* BaAg2SnS4(001) slab (space group I222), 4.2 Å thick: SevenNet-l3i5 (machine-learned potential) γ_surf 0.20 J/m²
* HSnPO3 (space group Cc), two-dimensional structure, 2-layer: LDA electron affinity 2.44 eV
* Li2Si (space group R-3m), neutral Si-on-Li antisite (Si_Li) (11-fold site), 24-atom cell, Si-rich growth conditions: PBE energy of formation 0.83 eV
* MgAg2, thin film exposing the (001) face, film thickness ca. 10 Å, {0001} surface in the underlying hexagonal setting, Hg substitution at the outermost Ag positions: PBEsol (remark: doubtful: the cells may differ in a second way, such as a distortion that only some of them made, so their differences needn't come from the stated change) mean density of states in a window of roughly ±0.2 eV centred on E_F 0.341 states/eV per atom
* KO3Cl phase II (space group R3m), Ba-for-K substitution (Ba_K), 1-in-7 replacement: r2SCAN maximum spin magnetic moment on a single atom 0.084 Bohr magnetons
* Ta3CN2 (space group R32), Ti substituting for Ta, 1 in 12: PBEsol mean density of states in a window of roughly ±0.4 eV centred on E_F 0.472 states/eV per atom
* layered lithium niobite, neutral H interstitial (H_i), biaxially strained by +1% in the (0001) plane, supercell of 32 atoms, pure-element chemical potentials: TPSS (remark: doubtful: it includes the strain energy of another functional's geometry) energy of formation 2.35 eV
* ordered Ge0.5Si0.5S2 (space group I-4), P-for-S substitution (P_S), 1-in-20 replacement: LDA M_tot per cell 1 Bohr magnetons, maximum spin magnetic moment on a single atom 0.754 Bohr magnetons
* NiAl2(001) slab (space group Immm), 12.0 Å thick: LDA mean density of states in a window of roughly ±0.2 eV centred on E_F 0.463 states/eV per atom
* Pb4SnSe4Te(11-20) slab (space group R3m), 6.5 Å thick: PBEsol electron affinity 4.07 eV
* La3FeO6 (space group R3), Bi-for-La substitution (Bi_La) (site 1 of 3), 1-in-12 replacement: RPBE M_tot per cell 20 Bohr magnetons, maximum spin magnetic moment on a single atom 3.982 Bohr magnetons
* ZnMn2S4 (space group I4_1/amd), In-for-Zn substitution (In_Zn), 1-in-4 replacement: PBEsol lattice parameter along the a axis 6.862 Å, lattice parameter c 9.694 Å, average bond length at the dopant site (4 nearest neighbors) 2.436 Å, change in average atomic volume 2.120 %